Computed values

Crystal, System, Functional, Remark, Result
CHCCH adsorbed on Mo(110), -, rev-vdW-DF2, -, sum of net atomic Bader charges over the adsorbate -1.66 e; ΔΦ_ads at an area of 1.12 nm² per adsorbate -0.27 eV; highest adsorbate normal-mode frequency (harmonic approximation) 2969 cm-1
heavily doped InGaZnO₄ (R3m) in which 3.1×10²¹ tantalum atoms per cm³ replace 25% of the indium atoms, "crystal with Ga and Zn in separate layers, periodic array of neutral dopants, at the undoped r2SCAN lattice, no spin-orbit coupling", TASK on r2SCAN geometries, "not checked against measurements; dopant states pin the Fermi level, so the carrier count is an estimate", mean energy of the third-lowest majority-spin Ta d level in the conduction band (above the valence band edge) 4.63 eV; bottom of the third-lowest majority-spin Ta d level in the conduction band (above the valence band edge) 4.24 eV; top of the third-lowest majority-spin Ta d level in the conduction band (above the valence band edge) 4.96 eV; filling of the third-lowest majority-spin Ta d level in the conduction band 3.0 %; share on Ta of the third-lowest majority-spin Ta d level in the conduction band 69 %
PH₂(ads) on the mixed Ni–Si termination of NiSi(010) (unit cell edges b < a < c), -, r2SCAN+rVV10//rev-vdW-DF2, the same calculation in rev-vdW-DF2 missed its lab check, reaction energy of formation from gaseous PH₃ and gaseous H₂ -1.44 eV
gas-phase dissociation GaMe(nBu) → GaMe + nBu, -, B2GP-PLYP-D3(BJ)//ωB97X-D3(BJ), not checked against measurements, ΔE_diss(0 K) 1.25 eV